When a Tc dopant on a Hf site in baddeleyite-type hafnium(IV) oxide (total magnetic moment 2 μB for q = -1 and 1 μB for q = -2) is calculated with r²SCAN (remark: the host also self-traps holes; such energies were too low in their lab check), the vertical transition energy for radiative hole capture, initial charge state -2 is 3.32 eV.